formula & case & theory & remark & segregation energy from a substitutional site in bulk Ru (negative if bound) (most stable site) [eV] \\
\hline
Ta at the Σ7 (21-30)[0001] symmetric tilt grain boundary in hcp Ru & one solute atom per 0.61 nm² & PBEsol & the same calculation in r2SCAN missed its lab check & -1.14 \\